Ga3Hf2C4 in P6_3/mmc by r2SCAN meta-GGA -> shear modulus 142 GPa, Young's modulus 341 GPa
strontium metaniobate in Pbcn by r2SCAN meta-GGA -> shear modulus 55 GPa, Young's modulus 140 GPa
Hf3B3C in Cmcm by r2SCAN+rVV10 -> shear modulus 193 GPa, Young's modulus 454 GPa
B1 titanium monocarbide by r2SCAN meta-GGA -> shear modulus 193 GPa, Young's modulus 466 GPa [experiment: shear modulus 193.1 GPa, Young's modulus 448 GPa (cubic)]